Calculated properties

ωB97M-V/SMD//B3LYP-D4 predicts that the fourth transition state in the aqueous cleavage of the Si-N bond of Si(NH2)F2-N(SiH3)2 (a cluster model of silicon nitride) by H3PO4 (3 further explicit waters, etchant at 1 mol/L, associative path; at this point: H transfer) has a Si-N Wiberg bond order (bond to the leaving group) of 0.55, an intrinsic atomic orbital charge on the central Si of 1.86 e and an intrinsic atomic orbital charge on the leaving N of -1.23 e.